Calculated properties

Compound  Symmetry  Method  Result
cubic spinel Zn2GeO4  -  r²SCAN+D3(BJ)-ATM  highest phonon frequency at q = 0 for the cell used in the calculation 758.7 cm⁻¹
Na2H2S  C2/c  evGW0@r²SCAN  computed Eg (direct) 6.276 eV